First-principles data

TASK run on lanthanum chromium nickel oxide (La2CrNiO6) (R-3) finished: net magnetic moment = 0.40 μB/atom
DFT (PBEsol) run on PdNi intermetallic (P3m1), (11-20) face, 5.3-Å-thick slab finished: net magnetic moment = 0.56 μB/atom